Computed values

compound  space group  functional  remark  result
CaHf2O5  Cmcm  LDA  doubtful  direction-averaged hole mass mh (harmonic mean) 1.470 mₑ
La2ScAlO6  P4/mmm  PBEsol  -  calculated lowest direct band-gap energy E_dir 2.852 eV